Computed values

BaLaMg2 (P4/mmm)
functional: DFT (PBEsol)
volume per atom: 33.8 A^3/atom

TiAs₂S₆ (R3), (0001) in-plane biaxial strain of +1.5%
functional: HSE06+D3
strain perpendicular to the (0001) plane: -0.046 %

MgZrFe4 (F-43m)
functional: DFT-LDA
DOS within ~0.2 eV of EF: 0.792 states/eV per atom
spin polarisation near the Fermi level: 1.37 %
maximum spin magnetic moment on a single atom: 1.300 μB

AlRhF₆ (R3̄)
functional: rev-vdW-DF2
E_form: -2.53 eV/atom

In₃Ga₂N₄As (R3m)
functional: WC
E_form: -0.21 eV/atom

TiFeIrGa (F4̄3m)
functional: vdW-DF-C09
DOS within ~0.4 eV of EF: 0.366 states/eV per atom

KLi₂As (R3̄m)
functional: HSE06 hybrid DFT
computed bandgap energy: 1.08 eV

Ni₃As₂O₈ (P1̄)
functional: DFT (PBEsol)
bulk modulus K: 97 GPa

Fr₂Mn₂BrCl₅ (Amm2)
functional: r2SCAN+rVV10
remark: not the ground state; doubtful
orientationally averaged effective hole mass (harmonic average): 1.621 m_e

Cu2AgZn (Pm)
functional: DFT (PBEsol)
remark: doubtful
average Fermi velocity: 9.998 10⁵ m/s

Li₂NaInI₄ (P2/m)
functional: r2SCAN meta-GGA
orientationally averaged effective hole mass (harmonic average): 0.794 m_e

TiNiAl₂ (P4/mmm)
functional: LAK
DOS within ~0.2 eV of EF: 0.448 states/eV per atom
average Fermi velocity: 4.188 10⁵ m/s

K₄InI₃Br₂ (C2/m), +1% uniaxial strain parallel to [010]
functional: DFT (PBEsol)
remark: without LO-TO splitting
maximum zone-center phonon frequency (no LO-TO splitting): 124 1/cm

HgMg₄STe₄ (R3m)
functional: r2SCAN meta-GGA
orientationally averaged effective hole mass (harmonic average): 0.274 m_e

InAl₃P₄ (R3m), in the InAl₃As₄ lattice
functional: GW (G0W0@PBEsol)
computed bandgap energy: 1.96 eV

WIr₂In (P4/mmm)
functional: r2SCAN meta-GGA
volume per atom: 15.8 A^3/atom

LaAu₂Zn₂ (I4/mmm)
functional: r2SCAN+SOC
DOS within ~0.2 eV of EF: 0.571 states/eV per atom

NbCoSi (F4̄3m), +4.5% axial strain along [111] at fixed cross-section
functional: DFT (PBEsol)
lowest q = 0 optical phonon frequency ν_opt (minus sign if imaginary): 255.7 1/cm

MgCd2S2Te (P3m1), +4.5% biaxial strain in the (0001) plane
functional: HSE06 hybrid DFT
unit cell dimension a: 4.457 Å
cell length c: 10.20 Å
mass density: 4.170 g/cc
mean nearest-neighbour distance: 2.608 Å
shortest Te–X distance (X in the first shell): 2.790 Å
first-shell Te bond distance (max.): 2.799 Å

IrCu (Pm3̄m)
functional: r2SCAN meta-GGA
mass density: 16.56 g/cc
mean nearest-neighbour distance: 2.554 Å
unit cell dimension a: 2.949 Å
average Cu-site bond length (8 nearest neighbors): 2.554 Å

Rb₂Na₂HgP₂ (R3̄m)
functional: DFT (PBEsol)
second-order elastic constant C33: 42.23 GPa
second-order elastic constant C44: 2.42 GPa
ν (Hill average): 0.377
polycrystalline longitudinal elastic wave velocity vl: 2.671 km/s

Cu₂In₃ (P3̄m1)
functional: r2SCAN meta-GGA
ρ × λ parallel to the c axis: 10.07 10⁻¹⁶ Ω m²

TiSn₃S₆Te₂ (P3m1)
functional: r2SCAN+D3(BJ)
computed bandgap energy: 0.00 eV

Zr₂W₃Al (R3̄m)
functional: LDA+SOC
remark: doubtful: it includes the strain energy of another functional's geometry
E_form: -0.15 eV/atom

BeCd2S2Se (Imm2)
functional: PET-OMAD-S (machine-learned potential)
volume per atom: 21.8 A^3/atom

AgBSeS (Cc)
functional: vdW-DF3-opt1
E_form: -0.18 eV/atom

NaLuRuH₆ (F4̄3m)
functional: HLE16
average ε∞: 4.866
orientationally averaged refractive index in the long-wavelength limit: 2.206
birefringence n∥ − n⊥ relative to the optic axis: 0.000

Nb₅Mo₃ (P4/mmm)
functional: vdW-DF2
DOS within ~0.2 eV of EF: 0.908 states/eV per atom

InAl₃N₃P (Pm), (001) in-plane biaxial strain of -1.5%
functional: r2SCAN meta-GGA
unit cell dimension a: 5.497 Å
b-axis lattice constant: 3.315 Å
cell length c: 5.902 Å
mass density: 4.150 g/cc
mean nearest-neighbour distance: 1.958 Å
shortest P–X distance (X in the first shell): 2.244 Å

ZrTaRu₂ (Fm3̄m)
functional: DFT (PBEsol)
second-order elastic constant C44: 71.99 GPa
orientationally averaged unscreened plasma frequency: 4.995 eV
ρ0λ averaged over transport directions: 10.12 10⁻¹⁶ Ω m²
ν (Hill average): 0.395
polycrystalline longitudinal elastic wave velocity vl: 5.000 km/s
polycrystalline transverse sound velocity: 2.087 km/s

Ti₆Fe₄ZnIn (I4/mmm)
functional: WC
DOS within ~0.4 eV of EF: 0.744 states/eV per atom

Sn₅GeSi₄C₂ (Cm), (001) biaxial strain, ε∥ = +2%, ε⊥ = 0
functional: DFT (PBEsol)
lowest q = 0 optical phonon frequency ν_opt (minus sign if imaginary): 56.50 1/cm